InNbO4 in Cmmm | GGA-PBE | electron effective mass 0.68 mₑ
H2ZrTeO6 in R-3 | r²SCAN | electron effective mass 1.03 mₑ
ordered Hf0.25Zr0.25Ti0.5O2 in C222, uniaxial [001] strain of +1.6%, laterally clamped | GGA-PBE (remark: doubtful) | electron effective mass 0.76 mₑ
In2Al5AsSb4P2 in Cm, +0.5% uniaxial strain along [100] | GGA-PBEsol | electron effective mass 0.10 mₑ
B6O in R-3m, -3% uniaxial strain along [0001] | GGA-PBEsol | electron effective mass 0.34 mₑ
ordered Mg0.375Zn0.625O in Cm, biaxial ε_∥ = -0.75%, (100) plane | DFT-LDA | electron effective mass 0.22 mₑ
CdZnIn4O8 in F-43m | DFT-LDA | electron effective mass 0.18 mₑ
NaInS2 in Pna21 | GGA-PBE | electron effective mass 0.30 mₑ
Rb4ZrSe4 in P-43m, biaxial ε_∥ = +2%, (110) plane | GGA-PBEsol | electron effective mass 0.44 mₑ
ordered CsCl0.5Br0.5 in P4/mmm, biaxial ε_∥ = +1.5%, (001) plane | r²SCAN | electron effective mass 0.35 mₑ
Zn3SeTe2 in P3m1 | PBE+D3(BJ) | electron effective mass 0.09 mₑ
YNbO4 in P21/c, -1.2% uniaxial deformation along [001] | revPBE (remark: doubtful: the differences between the cells may be largely numerical noise or rounding) | electron effective mass 0.68 mₑ
NaH2PO3Te in Cm | GGA-PBEsol | electron effective mass 0.52 mₑ
Janus SnSSe in P3m1, +1.2% uniaxial strain along [11-20] | PBE+D3 | electron effective mass 0.36 mₑ
MgPb4S3Se2 in Cm, shear strain of +3% between the [001] and [010] directions | GGA-PBE | electron effective mass 0.22 mₑ
matlockite PbFCl | RPBE | electron effective mass 0.48 mₑ
demicheleite-(Br) (BiSBr) in Pnma, +2.4% uniaxial strain along [001] | PBE+D3(BJ) | electron effective mass 0.38 mₑ
delafossite CuTaN2, -2% uniaxial deformation along [1-100] | GGA-PBE (remark: doubtful) | electron effective mass 0.37 mₑ
Li7NbO6 in R3, +3% biaxial strain in the (10-10) plane, other dimensions held | GGA-PBE (remark: doubtful) | electron effective mass 2.57 mₑ
HfGeSi2O8 in I-4m2, biaxial ε_∥ = +2%, (110) plane | GGA-PBEsol | electron effective mass 0.35 mₑ
rocksalt SrSe in Fm-3m | GGA-PBEsol | electron effective mass 0.37 mₑ
ordered Ge0.9Si0.1 in I-4m2 | GGA-PBEsol (remark: doubtful: the gap is so narrow that the bands may be inverted) | electron effective mass 0.12 mₑ
Mg2Ge2N3Cl3 in R3 | GGA-PBEsol | electron effective mass 0.38 mₑ
ordered Cd0.25Hg0.25Zn0.5S in P3m1, 2 GPa | GGA-PBE | electron effective mass 0.11 mₑ